Task: estimate the r2SCAN+rVV10 with HSE06 band edges result for half-Heusler YNiSb(100) with a cubic Fe(100) overlayer (remark: this method failed a lab check: a barrier's change between two metals on one substrate).
Answer: Schottky barrier to the conduction band 0.18 eV and Schottky barrier to the valence band 0.22 eV

Task: estimate the r²SCAN result for Nb0.7Ti0.3O1.43N0.61/Si (remark: a learned potential made the glass; this method failed its lab check).
Answer: insulator mass density ρ 4.059 g/cm³ and optical dielectric constant of the insulator 5.724

Task: estimate the HSE result for CoSi2(001)/Si(001) interface with 1/2 ML of Co and N substituted for Si (sheet concentration of 1.69×10¹⁴ atoms/cm²) (remark: another sort of site lies lower; the contact is strongly strained; a lone dopant may differ; an idealized interface; the same calculation in r2SCAN failed its lab check).
Answer: substitutional impurity energy in the bulk of the silicon, referenced to the principal interfacial site 1.09 eV, relative energy (Si site in the 3rd Si atomic layer vs. main interface site) 0.20 eV, substitutional impurity energy in the second atomic plane of silicon, referenced to the principal interface site 0.00 eV, interstitial site energy at the interface, referenced to the main interface site -1.05 eV and substitutional impurity energy on the silicon site in the bulk region of CoSi2, referenced to the principal interface site 3.12 eV

Q: What does r2SCAN with hybrid band edges give for Si0.8P0.2O2.1/GaN (remark: a learned potential made the glass)?
A: The VBO (barrier for holes) is 2.221 eV.